Computed values

With ωB97X-D3(BJ), we obtain for gaseous Mn(SiH3)(CO)4 (name: tetracarbonyl(silyl)manganese) a maximum bond angle θ(C-Mn-Si) of 175 deg.